First-principles data

1. CaSb2S4 (R-3m, #166): HSE06+D3(BJ) calculated band gap 1.33 eV
2. ordered AgBSe1.5S0.5 (P1, #1): PBEsol formation energy -0.08 eV atom⁻¹
3. ZnNbPt2 (P4/mmm, #123), using the MgNbPt2 cell parameters: PBEsol DOS near E_F (about ±0.2 eV) 0.387 states/eV per atom
4. Rb2HgGeSe4 (I-42m, #121), -0.5% isotropic strain within the (100) plane: PBEsol (remark: without LO-TO splitting) highest-frequency Γ mode without LO–TO splitting 264 cm⁻¹